Simulation summary

Q: What does r²SCAN give for the (11-20) surface of CoNiCu2 (P-6m2) (6.2 Å film)?
A: The average nearest-neighbor distance is 2.389 Å, the separation of the film's two opposite outermost atomic planes is 4.888 Å and the closest atom–atom distance is 2.332 Å.